First-principles data

crystal  space group  system  theory  result
trigonal Cr$_3$TeBr$_7$  P3m1  -  r2SCAN+rVV10  crystallographic density D$_x$ 4.77 g cm⁻³; formation energy with respect to competing phases 12 meV per atom; crystal binding energy relative to isolated atoms 3.17 eV atom⁻¹
CsLiMn2As2  P4/nmm  -  r2SCAN+rVV10  crystallographic density D$_x$ 4.81 g cm⁻³; crystal binding energy relative to isolated atoms 3.25 eV atom⁻¹
hexagonal Ta$_2$IrB$_6$  P$\bar{6}$m2  no spin  DFT-PBE  crystallographic density D$_x$ 11.80 g cm⁻³; crystal binding energy relative to isolated atoms 7.24 eV atom⁻¹; total DOS at the Fermi energy 0.43 per eV per atom
monoclinic CsAs$_4$O$_6$F  C2/m  -  r2SCAN+rVV10  crystallographic density D$_x$ 4.30 g cm⁻³; formation energy with respect to competing phases 11 meV per atom; crystal binding energy relative to isolated atoms 4.14 eV atom⁻¹